Computed values

Crystal & Space group & Case & Functional & Remark & Result \\
\hline
Cs$_{2}$Ag$_{2}$HfS$_{4}$ (cesium silver hafnium sulfide) & C222 & - & PBEsol, with HSE06's band energies & - & ambipolar electron-hole mobility 13.4 cm²/(V s) \\
AgInS2 & Pna21 & wavelength: 193, thickness: 2000, diameter: 50, bias: 3, gap: HSE06, bands: hse06 & HSE06, with r²SCAN's spin-orbit correction & - & calculated energy gap of the photodiode's absorbing layer 1.59 eV \\
K$_{3}$GaF$_{6}$ (potassium hexafluorogallate) & Fm$\bar{3}$m & - & r²SCAN+rVV10 & - & formation energy from the elements -3.07 eV per atom \\
huntite CaMg$_{3}$C$_{4}$O$_{12}$ & - & - & r²SCAN & without LO-TO splitting & highest-frequency Γ mode without LO–TO splitting 1512 1/cm \\